Formula	Symmetry	Functional	N(E) within ~0.2 eV of EF [states/eV per atom]	Hill-averaged shear modulus GH [GPa]	VRH Young's modulus [GPa]	Voigt-Reuss-Hill Poisson ratio ν_VRH	Polycrystalline longitudinal sound velocity [km/s]	Polycrystalline transverse sound velocity [km/s]
RuCaSi₃	Cmmm, No. 65	GGA-PBEsol	0.468	51.30	132.6	0.293	6.456	3.494